Simulation summary

1. wurtzite GaN, nitrogen–gallium divacancy, charge +2, spin 1, about Cs symmetry, nucleus: Ga with 4 N at 1.93 to 1.95 Å, 1.93 Å from the atom with the most spin, mean of 2 alike: r2SCAN on HSE06 geometries nuclear quadrupole coupling constant (NQCC) of gallium-69 11.4 MHz, ∫(ρ↑ − ρ↓) dV over the atom's Voronoi cell -0.007 electrons
2. beta-Ga2O3 (C2/m), As on O's site, charge 0, spin 1/2, on the O site with 3 Ga at a mean 1.91 Å, about Cs symmetry, nucleus: Ga with 5 O at 1.94 to 2.17 Å and 1 As at 2.34 Å, 2.34 Å from the atom with the most spin, mean of 2 alike: DD-PBE0 on HSE06 geometries (remark: this charge is never the stable one) nuclear quadrupole coupling constant (NQCC) of gallium-69 -31.9 MHz, ∫(ρ↑ − ρ↓) dV over the atom's Voronoi cell 0.026 electrons
3. InGaZnO₄ (P2/m), oxygen–gallium divacancy, Ga and Zn ordered in rows, charge 0, spin 1/2, on the O site with 2 Ga and 2 Zn at a mean 1.99 Å, about C1 symmetry, nucleus: Ga with 5 O at 1.88 to 2.12 Å, 3.86 Å from the atom with the most spin: HSE06 nuclear quadrupole coupling constant (NQCC) of gallium-69 13.4 MHz, EFG asymmetry parameter η 0.69, ∫(ρ↑ − ρ↓) dV over the atom's Voronoi cell 0.001 electrons, s-projected spin magnetization within the atom's PAW sphere -0.001 electrons, local p-channel spin population (PAW-sphere projection) 0.001 electrons, d-projected spin magnetization within the atom's PAW sphere 0.001 electrons